{"formula": "NbNiSi", "sg": "P63mc", "xc": "SOGGA", "volume [Å³/atom]": 13.4}
{"formula": "ZrCuGaSn", "sg": "P-1", "xc": "PBEsol", "volume [Å³/atom]": 17.4}
{"formula": "In3GaAlN5", "sg": "Cm", "case": "at p = 4 GPa", "xc": "PBEsol", "volume [Å³/atom]": 13.2}
{"formula": "HfCu3SeS3", "sg": "R3m", "xc": "r²SCAN", "volume [Å³/atom]": 21.6}